Q: What does HSE give for low-density amorphous InGaZnO4 (5.24 g/cm³) with one O atom replaced by F (O site originally coordinated by Ga (1.87 Å) and two In (2.11 and 2.15 Å)) (remark: a learned potential made the glass; not checked against measurements; one site in one model; in a larger cell the conduction band may take its electrons)?
A: The transition level below conduction band (+1/-1) is -0.66 eV.

Q: What does r2SCAN molecular dynamics give for the O knock-on in SiO2 (silica) (α-quartz type, 2-fold Si coordination, 180 atoms per supercell, 0 K, knock-on about 3° off [11-20], at 22° to the vector to a bonded atom, aimed 0.3 Å wide of the O atom 4.9 Å downrange) (remark: this method missed its lab check in oxides)?
A: The threshold displacement energy (for any lasting damage) is 37.4 eV and the threshold displacement energy (for a Frenkel pair, not necessarily of the struck atom) is 41.0 eV.

Task: estimate the HSE06-D3(BJ)//r2SCAN+rVV10 result for the reaction C6H13S* → C6H12 + S* + H* at a full inhibitor layer of hexanethiol (bound by HexSH + OH* → C6H13S* + H2O; 4.2 per nm²) on amorphous HfO2 with 6.7 OH per 100 Å² of surface (supercell area of 1.19 nm²) (remark: r2SCAN+rVV10 missed its lab check on layers' densities and losses; one patch of a glass that a learned potential made).
Answer: activation barrier 2.24 eV, reaction energy (to the adsorbed products) 0.92 eV, reaction energy (to the separated products) 1.95 eV and desorption energy of the gaseous product 1.03 eV